DFT results

r2SCAN+rVV10 with HSE06 band edges predicts that the SrSe(100)/BaMg2Bi2(0001) heterointerface has a valence offset (film less substrate) of -2.03 eV and a conduction offset (film less substrate) of 0.341 eV. r2SCAN+rVV10 with HSE06 band edges gives the MgF2(100)/SnF4(001) heterointerface a valence offset (film less substrate) of -0.600 eV and a conduction offset (film less substrate) of 3.49 eV. r2SCAN+rVV10 with HSE06 band edges gives the HfS2(0001)/cubic BN(110) heterointerface a valence offset (film less substrate) of 1.19 eV and a conduction offset (film less substrate) of -2.76 eV. r2SCAN+rVV10 with HSE06 band edges gives the Ca4Sb2O(001)/Ca3BiN(100) heterointerface, coincidence cell 2 a valence offset (film less substrate) of -1.69 eV and a conduction offset (film less substrate) of -1.03 eV.